Calculated properties

| crystal | symmetry | case | theory | result |
|---|---|---|---|---|
| 2H-BN film 6 microns thick doped at 1 x 10^16 cm^-3 | - | - | PBEsol | formation energy with respect to the binary compounds 16.4 meV atom⁻¹ |
| monoclinic AlMg2LiSe4 | Pc | - | r2SCAN | density 3.35 g cm⁻³; E_hull (compound itself excluded from the hull) 4 meV atom⁻¹; cohesion energy 3.70 eV atom⁻¹ |
| hexagonal V2TaB6 | P6/mmm | - | r2SCAN | net magnetization 0.00 μB per atom |
| layer of Pd3Au on the (111) face of palladium (strain −2%, temperature 60 °C) | - | - | VASP (RPBE) | mean d-band energy -1.61 eV; minimum exchange energy with the second layer 0.42 eV; E_ad of CO -1.49 eV; Θ_CO 0.50 ML |
| tetragonal Ni2NdSb2 | P4/nmm | - | r2SCAN | formation enthalpy -0.68 eV atom⁻¹ |
| Rb2GeTeO6 | R3 | gap: HSE06, wavelength: 589, thickness: 500 | an independent-particle absorption spectrum with spin-orbit coupling (PBE, with HSE06's shift) | Abbe number with SOC 42.2 |
| trigonal Ga4Ni3Co2 | P-31m | - | r2SCAN | cell volume per atom 11.8 Å³ per atom |
| MgSnCl6 | R-3 | (01-12) surface | r²SCAN+rVV10 | specific surface energy 0.26 J/m2 |